Computed values

Cu2GaAlO4 in P-3m1 (+1.2% biaxial strain in the (0001) plane) was studied in SevenNet-l3i5 (machine-learned potential), where its volume equals 11 Å³ per atom.
TaLi2AsO6 in R-3 was studied in PBE+U, where its mean electron effective mass equals 0.68 electron masses.
Within GGA-PBE, MgSnCd2O4 in P4mm (at 7.5 gigapascals) is found to have a lattice constant a of 3.914 Å, a lattice constant c of 6.976 Å, a density of 6.710 g/cm³, a mean distance to the nearest neighbour of 2.118 Å, a shortest distance from Cd to its first shell of neighbours of 2.296 Å and a longest distance from Cd to its first shell of neighbours of 2.302 Å.
cubic VSrO3 was studied in PW91, where its net magnetic moment equals 0.1 μB per atom.
PbMn3V4O12 in Im-3 was studied in GGA-PBE, where its volume equals 10 Å³ per atom.
Within PET-OMat-S (machine-learned potential), Si2CGe in I-42d ((100) in-plane biaxial strain of +1.5%) (remark: without LO-TO splitting) is found to have a highest zone-center phonon frequency of 664 cm⁻¹.
Within r²SCAN, Ni3Au in Pm-3m is found to have a net magnetic moment of 0.5 μB per atom. Experiment gives Ni0.75Au0.25 (alloy, Fm-3m) a saturation moment per atom of 0.32 μB (quenched solid solution, from saturation magnetisation extrapolated to 0 K).
Zn6Hg2S7Se in P3m1 was studied in PBE+U, where its hole mass (harmonic mean over directions) equals 0.523 m_e.